Calculations on NiLaSb (space group F-43m) with r2SCAN yield a mean atoms-in-molecules (AIM) charge on La of 1.41 e, a mean atoms-in-molecules (AIM) charge on Ni of -0.53 e and a mean atoms-in-molecules (AIM) charge on Sb of -0.88 e.

Calculations on FeBa3O5 (space group Pnma) with HSE06 yield a largest unsigned sphere-projected magnetic moment among iron sites of 2.97 μ_B and a largest unsigned sphere-projected magnetic moment among oxygen sites of 0.16 μ_B.

Calculations on ErY3S6 (space group R-3) with r2SCAN+rVV10 shifted to the HSE06 gap yield a static index of refraction (electronic only) of 2.32, an ε_inf of 5.39, a refractive index at 589 nm of 2.44, a birefringence Δn at long wavelengths of 0.033, a birefringence at a wavelength of 589 nm of 0.035 and an Abbe coefficient of 16.

Calculations on SnCa5Te6 (space group C2/m) with r2SCAN+rVV10 yield a stiffness matrix element C11 of 75.6 GPa, a stiffness matrix element C12 of 21.5 GPa, a stiffness matrix element C13 of 29.9 GPa, a stiffness matrix element C22 of 75.6 GPa, a stiffness matrix element C23 of 30.0 GPa and a stiffness matrix element C33 of 67.1 GPa.

Calculations on Mg3Rh2Au (space group Cmmm) with r2SCAN yield a DOS(EF) of 0.23 per eV per atom.

With r2SCAN+rVV10, we obtain for RaOs2F12 (space group P-1) a hole mass mh at 2 degrees from [1−10] of 44 m0.

With r2SCAN+U, we obtain for LiNiSnO4 (space group Imma) a nearest-neighbour Li–O distance of 1.89 Å, a nearest-neighbour Ni–O distance of 1.92 Å and a nearest-neighbour Sn–O distance of 2.05 Å.

With r2SCAN+U, we obtain for Ca3Co2O6 (space group C2/c) a stiffness matrix element C11 of 248 GPa, a stiffness matrix element C12 of 76.6 GPa, a stiffness matrix element C13 of 122 GPa, a stiffness matrix element C22 of 234 GPa, a stiffness matrix element C23 of 101 GPa and a stiffness matrix element C33 of 214 GPa.

Calculations on Ni2Mg2La (space group I4/mmm) with r2SCAN yield a distance between nearest nickel atoms of 2.35 Å, a nearest-neighbour Mg–Ni distance of 2.69 Å and a nearest-neighbour La–Ni distance of 3.11 Å.

Calculations on Ni2RhPt8 (space group P-1) with r2SCAN yield an E_form of -0.05 eV per atom.

With r2SCAN, we obtain for InTcPu2 (space group P4/mmm) a 5s orbital population per In atom (occupied states) of 1.0, a band center ε_5s − EF of occupied In states of -5.32 eV, a 5p orbital population per In atom (occupied states) of 1.7 and a band center ε_5p − EF of occupied In states of -2.21 eV.

Calculations on Li2LaCeO2Se2 (space group P4mm) with r2SCAN shifted to the HSE06 gap yield an optical absorption edge at 1 μm⁻¹ (direct transitions only) of 3.15 eV, a calculated absorption onset relative to the band gap of 0.17 eV, an optical absorption edge at 10 μm⁻¹ (direct transitions only) of 5.95 eV, a direct contribution to the absorption coefficient at 589 nm of 0.00 per μm and an ideal PCE at 0.5 μm absorber thickness (direct transitions only) of 2.5 %.